Task: estimate the r2SCAN result for Zr2Rh3Zn2 intermetallic [#12].
Answer: Rh–Zn nearest-neighbor distance 2.55 Å and Zr–Rh nearest-neighbor distance 2.67 Å

Task: estimate the r2SCAN result for MgPt2Zn2 intermetallic [#127].
Answer: lightness (L*) 79, a* value 1, b* 2 and chroma (C*ab) 2

Q: What does r2SCAN give for Pb2PaVO6 (lead protactinium vanadium oxide) [#14]?
A: The maximum sphere-projected spin moment is 1.48 Bohr magnetons, the average spin splitting within 1 eV below the valence band maximum is 0.007 eV, the average spin splitting in the lowest 1 eV of unoccupied states is 0.009 eV and the energy by which the best altermagnetic configuration is favored over the best non-altermagnetic one is 0.8 meV per magnetic atom.

Q: What does r2SCAN give for Ba3Ga5 intermetallic [#194]?
A: The bare Drude plasma energy is 2.68 eV, the minimum unscreened plasma energy over polarizations is 2.43 eV, the lowest plasmon energy is 10.52 eV, the solar-weighted absorptance of an optically thick sample is 47 %, the visible light transmittance of a 10 nm film is 21 % and the hyperbolic bandwidth is 0.00 eV.

Q: What does r2SCAN give for NaAg3S2 [Fd-3m]?
A: The average QTAIM atomic volume of Na is 9.0 Å³, the average QTAIM atomic volume of Ag is 19.6 Å³ and the average QTAIM atomic volume of S is 25.8 Å³.

Q: What does r2SCAN give for UScTc2 intermetallic [#123]?
A: The reflectivity (450 nm) is 57 %, the reflectivity (550 nm) is 64 %, the reflectivity (633 nm) is 61 % and the reflectivity (650 nm) is 60 %.

Task: estimate the r2SCAN+rVV10 result for BaSrMnSe3 (barium strontium manganese selenide) [#63].
Answer: density-of-states mass of conduction electrons 0.59 mₑ, 300 K effective density of conduction-band states NC 1.1e+19 cm^-3, energy distance to the next-lowest conduction band with the same spin orientation 0.33 eV, mh* 4.7 mₑ, hole density-of-states effective mass 8.4 mₑ and effective DOS Nv (T = 300 K) 6.1e+20 cm^-3

Task: estimate the r2SCAN result for TaRe3Be8 [P3m1].
Answer: EFG tensor eigenvalue Vzz for Ta -7.13 ×10²¹ V/m², ηQ(Ta) 0.00, Ta NQCC (absolute value) 547 MHz and highest Ta NQR frequency 117 MHz

Task: estimate the r2SCAN result for La3Ni2RhSn3 intermetallic [#189].
Answer: absorptive part ε2 of the interband dielectric function averaged from 800 to 2500 nm 22

Q: What does r2SCAN+U give for Mg30CoFeO32 (magnesium cobalt iron oxide) [#123]?
A: The Mg–O nearest-neighbor distance is 2.05 Å, the Co–O nearest-neighbor distance is 2.13 Å and the Fe–O nearest-neighbor distance is 2.13 Å.

Q: What does r2SCAN+U give for MgFeO3 (magnesium iron oxide) [#148]?
A: The density-of-states mass of conduction electrons is 14 mₑ, the 300 K effective density of conduction-band states NC is 1.3e+21 cm^-3, the energy distance to the next-lowest conduction band with the same spin orientation is 0.00 eV, the mh* is 12 mₑ, the hole density-of-states effective mass is 14 mₑ and the effective DOS Nv (T = 300 K) is 1.4e+21 cm^-3.

Task: estimate the r2SCAN result for BaCo2In3 [Cmcm].
Answer: C44 39.4 GPa, C55 41.6 GPa and C66 25.3 GPa

Task: estimate the r2SCAN result for NbMnGa2 [P4/mmm].
Answer: product of resistivity and electron mean free path along the least favourable axis 23.9 ×10⁻¹⁶ Ω m²

Task: estimate the r2SCAN result for Y3Zr2Zn3 intermetallic [#71].
Answer: bulk modulus B0 73 GPa

Task: estimate the r2SCAN+rVV10 shifted to the HSE06 gap result for TlAlS2 (thallium aluminum sulfide) [#15].
Answer: static index of refraction (electronic only) 2.42, electronic dielectric constant 5.83, n(589 nm) 2.56, long-wavelength refractive-index anisotropy 0.059, refractive-index anisotropy at 589 nm 0.067 and photon energy hν at the 1 per micron onset of direct absorption 3.15 eV

Q: What does r2SCAN+rVV10 give for Cs2ZrI2Br4 [I4/mmm]?
A: The average electron effective mass is 1.60 mₑ.

Task: estimate the r2SCAN result for La3Cu3Au2 intermetallic [#63].
Answer: imaginary dielectric function ε2 (interband only) at 3 eV 9.4 and imaginary dielectric function ε2 (interband only) at 5 eV 5.0

Task: estimate the r2SCAN+rVV10 result for Np-237 Moessbauer spectrometry of RbPtNpS3 (rubidium platinum neptunium sulfide) [#63].
Answer: Np Mössbauer isomer shift with respect to NpAl2 2 mm/s

Task: estimate the r2SCAN result for BaTiNiP2 (barium titanium nickel phosphide) [#119].
Answer: C11 142 GPa, C12 50.9 GPa, C13 48.4 GPa, C33 108 GPa, C44 35.7 GPa and C66 49.6 GPa

Q: What does r2SCAN give for YRuB4 (yttrium ruthenium boride) [#55]?
A: The modulus of elasticity in shear is 190 GPa, the E-modulus is 447 GPa, the Poisson's ratio ν is 0.18, the calculated density is 6.37 g/cm3, the B is 231 GPa and the universal elastic anisotropy index is 0.06.

Task: estimate the r2SCAN + SOC result for Ag2GeRaS4 [#121].
Answer: spin splitting ΔEVB 0.00 meV and conduction-band spin splitting Δc 0.00 meV

Task: estimate the r2SCAN result for the 99Ru Mössbauer spectrum of SrRu2BP [I4mm].
Answer: δ(Ru) relative to metallic Ru -0.26 mm/s, Ru quadrupole coupling constant 0.95 mm/s, EFG tensor eigenvalue Vzz for Ru 12.3 ×10²¹ V/m² and ηQ(Ru) 0.16

Task: estimate the r2SCAN result for CrVSe3 [P21/m].
Answer: C44 47.2 GPa, C55 35.2 GPa, C66 39.5 GPa, C15 -2.7 GPa, C25 6.2 GPa and C35 12.3 GPa

Q: What does r2SCAN+rVV10 give for Tl9InTe6 (thallium indium telluride) [#87]?
A: The mean atoms-in-molecules (AIM) charge on Tl is 0.39 e, the mean atoms-in-molecules (AIM) charge on In is 0.83 e and the mean atoms-in-molecules (AIM) charge on Te is -0.73 e.